non-crystalline Ga2O3, O atom (neighbours Ga at 1.83 Å (which has 4 O), Ga at 1.85 Å (4 O), Ga at 1.85 Å (4 O)), defect-free, quenched sample 8, 1 eV broadening, energy scale calibrated to ZnO's measured peak by r2SCAN with a full core hole (remark: not checked against measurements; a learned potential made the glass) -> peak cross-section of the O K-edge absorption (1st of 2 peaks) 1.30 Mb, peak cross-section of the O K-edge absorption (2nd of 2 peaks) 1.13 Mb
a-GaZnO (Ga:Zn = 2:1), O atom (neighbours Ga at 1.84 Å (which has 4 O), Ga at 1.86 Å (5 O), Ga at 1.96 Å (5 O)), defect-free, quenched sample 8, 1 eV broadening, energy scale calibrated to ZnO's measured peak by LAK with a full core hole on r2SCAN geometries (remark: not checked against measurements; a learned potential made the glass) -> peak cross-section of the O K-edge absorption (1st of 3 peaks) 1.32 Mb, peak cross-section of the O K-edge absorption (2nd of 3 peaks) 0.72 Mb, peak cross-section of the O K-edge absorption (3rd of 3 peaks) 0.50 Mb
a-GaZnO (Ga:Zn = 1:5), O atom (neighbours Ga at 1.85 Å (which has 4 O), Zn at 1.97 Å (4 O), Zn at 2.01 Å (4 O), Zn at 2.03 Å (3 O); 3.35 Å from the defect) at an O vacancy (charge 0; the missing O was bonded to 4 Zn; nearest metals Zn at 1.5 Å, Zn at 1.7 Å, Zn at 2.4 Å, Zn at 2.9 Å and Zn at 3.0 Å), 1 eV broadening, energy scale calibrated to ZnO's measured peak by LAK with a full core hole on r2SCAN geometries (remark: not checked against measurements; a learned potential made the glass; includes a lasting rearrangement of the glass) -> peak cross-section of the O K-edge absorption (1st of 2 peaks) 1.18 Mb, peak cross-section of the O K-edge absorption (2nd of 2 peaks) 1.13 Mb
a-InGaO (In:Ga = 3:1), mean spectrum of 8 random O atoms, defect-free, quenched sample 7, 1 eV broadening, energy scale calibrated to ZnO's measured peak by r2SCAN with half a core hole (remark: not checked against measurements; a learned potential made the glass) -> peak cross-section of the O K-edge absorption (1st of 2 peaks) 1.10 Mb, peak cross-section of the O K-edge absorption (2nd of 2 peaks) 0.89 Mb
a-InGaZnO (In:Ga:Zn = 1:4:1), O atom (neighbours Ga at 1.86 Å (which has 4 O), In at 2.05 Å (5 O), In at 2.16 Å (5 O)), defect-free, quenched sample 7, 1 eV broadening, energy scale calibrated to ZnO's measured peak by r2SCAN with half a core hole (remark: not checked against measurements; a learned potential made the glass) -> peak cross-section of the O K-edge absorption (1st of 4 peaks) 0.72 Mb, peak cross-section of the O K-edge absorption (2nd of 4 peaks) 1.06 Mb, peak cross-section of the O K-edge absorption (3rd of 4 peaks) 1.09 Mb, peak cross-section of the O K-edge absorption (4th of 4 peaks) 0.54 Mb
a-InGaZnO4 model prepared by cooling at 270 K/ps, O atom (neighbours Ga at 1.92 Å (which has 5 O), Zn at 1.94 Å (4 O), Zn at 2.08 Å (5 O), In at 2.36 Å (6 O)), defect-free, quenched sample 7, 1 eV broadening, energy scale calibrated to ZnO's measured peak by r2SCAN with half a core hole (remark: not checked against measurements; a learned potential made the glass) -> peak cross-section of the O K-edge absorption (1st of 3 peaks) 1.14 Mb, peak cross-section of the O K-edge absorption (2nd of 3 peaks) 0.85 Mb, peak cross-section of the O K-edge absorption (3rd of 3 peaks) 0.87 Mb
a-InGaZnO (In:Ga:Zn = 10:1:1), O atom (neighbours Zn at 2.03 Å (which has 5 O), In at 2.11 Å (5 O), In at 2.16 Å (6 O), In at 2.28 Å (7 O)), defect-free, quenched sample 6, 1 eV broadening, energy scale calibrated to ZnO's measured peak by r2SCAN with half a core hole (remark: not checked against measurements; a learned potential made the glass) -> peak cross-section of the O K-edge absorption (1st of 4 peaks) 0.84 Mb, peak cross-section of the O K-edge absorption (2nd of 4 peaks) 0.81 Mb, peak cross-section of the O K-edge absorption (3rd of 4 peaks) 0.92 Mb, peak cross-section of the O K-edge absorption (4th of 4 peaks) 0.56 Mb
amorphous In-Zn oxide (In:Zn = 5:1), O atom (neighbours In at 2.14 Å (which has 6 O), In at 2.16 Å (6 O), In at 2.17 Å (5 O), In at 2.21 Å (5 O); 3.04 Å from the defect) at an O vacancy (charge 0; the missing O was bonded to 3 In; nearest metals In at 2.3 Å, In at 2.3 Å, In at 2.4 Å, In at 2.8 Å and In at 3.2 Å), 1 eV broadening, energy scale calibrated to ZnO's measured peak by r2SCAN with a full core hole (remark: not checked against measurements; a learned potential made the glass) -> peak cross-section of the O K-edge absorption (1st of 3 peaks) 1.15 Mb, peak cross-section of the O K-edge absorption (2nd of 3 peaks) 0.68 Mb, peak cross-section of the O K-edge absorption (3rd of 3 peaks) 0.61 Mb
a-InGaZnO (In:Ga:Zn = 2:3:1), O atom (neighbours Ga at 1.82 Å (which has 4 O), In at 2.05 Å (5 O), In at 2.15 Å (6 O); 1.91 Å from the defect) at an O vacancy (charge +2; the missing O was bonded to 2 In, 1 Ga and 1 Zn; nearest metals In at 2.3 Å, In at 2.6 Å, Zn at 2.7 Å, Ga at 2.7 Å and In at 3.4 Å), 1 eV broadening, energy scale calibrated to ZnO's measured peak by LAK with a full core hole on r2SCAN geometries (remark: not checked against measurements; a learned potential made the glass) -> peak cross-section of the O K-edge absorption (1st of 4 peaks) 1.00 Mb, peak cross-section of the O K-edge absorption (2nd of 4 peaks) 0.94 Mb, peak cross-section of the O K-edge absorption (3rd of 4 peaks) 0.56 Mb, peak cross-section of the O K-edge absorption (4th of 4 peaks) 0.43 Mb
a-GaZnO (Ga:Zn = 1:1), O atom (neighbours Ga at 1.83 Å (which has 4 O), Ga at 1.86 Å (4 O), Zn at 2.03 Å (4 O)), defect-free, quenched sample 6, 1 eV broadening, energy scale calibrated to ZnO's measured peak by r2SCAN with half a core hole (remark: not checked against measurements; a learned potential made the glass) -> peak cross-section of the O K-edge absorption (1st of 3 peaks) 0.96 Mb, peak cross-section of the O K-edge absorption (2nd of 3 peaks) 0.98 Mb, peak cross-section of the O K-edge absorption (3rd of 3 peaks) 0.44 Mb
a-InZnO (In:Zn = 2:1), O atom (of a hydroxyl; neighbours Zn at 1.96 Å (which has 4 O), In at 2.18 Å (6 O); H at 0.979 Å; 0.98 Å from the defect) at interstitial H (charge +1; as a hydroxyl; nearest metals Zn at 2.4 Å, Zn at 2.5 Å, In at 2.6 Å, Zn at 2.6 Å and Zn at 3.0 Å), 1 eV broadening, energy scale calibrated to ZnO's measured peak by r2SCAN with a full core hole (remark: not checked against measurements; a learned potential made the glass) -> peak cross-section of the O K-edge absorption (1st of 3 peaks) 1.17 Mb, peak cross-section of the O K-edge absorption (2nd of 3 peaks) 1.09 Mb, peak cross-section of the O K-edge absorption (3rd of 3 peaks) 1.00 Mb
a-GaZnO (Ga:Zn = 1:2), O atom (neighbours Zn at 1.91 Å (which has 4 O), Zn at 1.94 Å (4 O), Zn at 1.96 Å (4 O), Ga at 2.05 Å (4 O)), defect-free, quenched sample 7, 1 eV broadening, energy scale calibrated to ZnO's measured peak by r2SCAN with a full core hole (remark: not checked against measurements; a learned potential made the glass) -> peak cross-section of the O K-edge absorption (1st of 2 peaks) 1.17 Mb, peak cross-section of the O K-edge absorption (2nd of 2 peaks) 0.42 Mb
a-InGaZnO (In:Ga:Zn = 3:2:1), O atom (neighbours Ga at 1.84 Å (which has 5 O), In at 2.03 Å (5 O), In at 2.15 Å (6 O)), defect-free, quenched sample 4, 1 eV broadening, energy scale calibrated to ZnO's measured peak by r2SCAN with a full core hole (remark: not checked against measurements; a learned potential made the glass) -> peak cross-section of the O K-edge absorption (1st of 2 peaks) 0.81 Mb, peak cross-section of the O K-edge absorption (2nd of 2 peaks) 1.19 Mb
amorphous In-Ga oxide (In:Ga = 1:5), O atom (neighbours Ga at 1.88 Å (which has 5 O), In at 2.01 Å (4 O), In at 2.09 Å (6 O)), defect-free, quenched sample 7, 1 eV broadening, energy scale calibrated to ZnO's measured peak by LAK with a full core hole on r2SCAN geometries (remark: not checked against measurements; a learned potential made the glass) -> peak cross-section of the O K-edge absorption (1st of 6 peaks) 0.41 Mb, peak cross-section of the O K-edge absorption (2nd of 6 peaks) 0.74 Mb, peak cross-section of the O K-edge absorption (3rd of 6 peaks) 0.86 Mb, peak cross-section of the O K-edge absorption (4th of 6 peaks) 0.66 Mb, peak cross-section of the O K-edge absorption (5th of 6 peaks) 0.49 Mb, peak cross-section of the O K-edge absorption (6th of 6 peaks) 0.45 Mb
non-crystalline In2O3, O atom (neighbours In at 2.14 Å (which has 5 O), In at 2.15 Å (6 O), In at 2.21 Å (5 O), In at 2.38 Å (6 O); 2.42 Å from the defect) at an O vacancy (charge 0; the missing O was bonded to 4 In; nearest metals In at 2.0 Å, In at 2.2 Å, In at 2.5 Å, In at 2.5 Å and In at 3.4 Å), 1 eV broadening, energy scale calibrated to ZnO's measured peak by LAK with a full core hole on r2SCAN geometries (remark: not checked against measurements; a learned potential made the glass; it may ionize in a larger cell) -> peak cross-section of the O K-edge absorption (1st of 3 peaks) 0.91 Mb, peak cross-section of the O K-edge absorption (2nd of 3 peaks) 0.58 Mb, peak cross-section of the O K-edge absorption (3rd of 3 peaks) 0.83 Mb
a-GaZnO (Ga:Zn = 5:1), O atom (neighbours Ga at 1.88 Å (which has 4 O), Ga at 1.89 Å (4 O), Ga at 1.91 Å (4 O)), defect-free, quenched sample 5, 1 eV broadening, energy scale calibrated to ZnO's measured peak by r2SCAN with a full core hole (remark: not checked against measurements; a learned potential made the glass) -> peak cross-section of the O K-edge absorption (1st of 3 peaks) 1.59 Mb, peak cross-section of the O K-edge absorption (2nd of 3 peaks) 0.87 Mb, peak cross-section of the O K-edge absorption (3rd of 3 peaks) 0.35 Mb
a-InGaZnO (In:Ga:Zn = 3:1:1), O atom (neighbours Ga at 1.92 Å (which has 5 O), In at 2.08 Å (4 O), Zn at 2.09 Å (5 O), In at 2.22 Å (6 O)), defect-free, quenched sample 8, 1 eV broadening, energy scale calibrated to ZnO's measured peak by r2SCAN with half a core hole (remark: not checked against measurements; a learned potential made the glass) -> peak cross-section of the O K-edge absorption (1st of 3 peaks) 1.11 Mb, peak cross-section of the O K-edge absorption (2nd of 3 peaks) 1.26 Mb, peak cross-section of the O K-edge absorption (3rd of 3 peaks) 0.61 Mb
a-InGaO (In:Ga = 2:1), O atom (neighbours Ga at 1.86 Å (which has 4 O), In at 2.16 Å (6 O), In at 2.16 Å (6 O)), defect-free, quenched sample 1, rearranged to a lower form, 1 eV broadening, energy scale calibrated to ZnO's measured peak by r2SCAN with half a core hole (remark: not checked against measurements; a learned potential made the glass) -> peak cross-section of the O K-edge absorption (1st of 5 peaks) 1.13 Mb, peak cross-section of the O K-edge absorption (2nd of 5 peaks) 0.74 Mb, peak cross-section of the O K-edge absorption (3rd of 5 peaks) 0.97 Mb, peak cross-section of the O K-edge absorption (4th of 5 peaks) 0.61 Mb, peak cross-section of the O K-edge absorption (5th of 5 peaks) 0.59 Mb
amorphous In-Zn oxide (In:Zn = 1:5), O atom (neighbours Zn at 1.93 Å (which has 4 O), Zn at 1.96 Å (4 O), Zn at 1.99 Å (4 O), Zn at 2.28 Å (4 O)), defect-free, quenched sample 4, 1 eV broadening, energy scale calibrated to ZnO's measured peak by r2SCAN with a full core hole (remark: not checked against measurements; a learned potential made the glass) -> peak cross-section of the O K-edge absorption (1st of 3 peaks) 1.15 Mb, peak cross-section of the O K-edge absorption (2nd of 3 peaks) 0.58 Mb, peak cross-section of the O K-edge absorption (3rd of 3 peaks) 0.57 Mb
a-InGaZnO (In:Ga:Zn = 1:2:1), O atom (of a hydroxyl; neighbours In at 2.17 Å (which has 5 O), In at 2.26 Å (6 O), Zn at 2.26 Å (5 O); H at 0.971 Å; 0.97 Å from the defect) at interstitial H (charge +1; as a hydroxyl; nearest metals In at 2.6 Å, Zn at 2.7 Å, In at 2.8 Å, Zn at 2.9 Å and In at 3.0 Å), 1 eV broadening, energy scale calibrated to ZnO's measured peak by r2SCAN with half a core hole (remark: not checked against measurements; a learned potential made the glass) -> peak cross-section of the O K-edge absorption (the only peak) 1.23 Mb
a-InGaZnO (In:Ga:Zn = 3:1:2), O atom (neighbours Zn at 1.93 Å (which has 5 O), In at 2.12 Å (5 O), In at 2.14 Å (6 O), In at 2.36 Å (6 O)), defect-free, quenched sample 7, 1 eV broadening, energy scale calibrated to ZnO's measured peak by LAK with a full core hole on r2SCAN geometries (remark: not checked against measurements; a learned potential made the glass) -> peak cross-section of the O K-edge absorption (1st of 3 peaks) 0.99 Mb, peak cross-section of the O K-edge absorption (2nd of 3 peaks) 0.66 Mb, peak cross-section of the O K-edge absorption (3rd of 3 peaks) 0.81 Mb
amorphous In-Ga oxide (In:Ga = 1:2), O atom (neighbours Ga at 2.03 Å (which has 5 O), In at 2.08 Å (5 O), In at 2.11 Å (6 O), Ga at 2.12 Å (6 O)), defect-free, quenched sample 2, 1 eV broadening, energy scale calibrated to ZnO's measured peak by r2SCAN with half a core hole (remark: not checked against measurements; a learned potential made the glass) -> peak cross-section of the O K-edge absorption (1st of 2 peaks) 0.96 Mb, peak cross-section of the O K-edge absorption (2nd of 2 peaks) 1.16 Mb
a-InGaZnO (In:Ga:Zn = 5:1:6), O atom (neighbours Zn at 2.02 Å (which has 4 O), Ga at 2.07 Å (5 O), Zn at 2.10 Å (4 O), In at 2.21 Å (5 O); 3.83 Å from the defect) at an O vacancy (charge +2; the missing O was bonded to 4 Zn; nearest metals Zn at 2.0 Å, Zn at 2.1 Å, Zn at 2.1 Å, Zn at 2.3 Å and Ga at 3.3 Å), 1 eV broadening, energy scale calibrated to ZnO's measured peak by r2SCAN with half a core hole (remark: not checked against measurements; a learned potential made the glass) -> peak cross-section of the O K-edge absorption (1st of 4 peaks) 0.69 Mb, peak cross-section of the O K-edge absorption (2nd of 4 peaks) 0.86 Mb, peak cross-section of the O K-edge absorption (3rd of 4 peaks) 0.90 Mb, peak cross-section of the O K-edge absorption (4th of 4 peaks) 0.98 Mb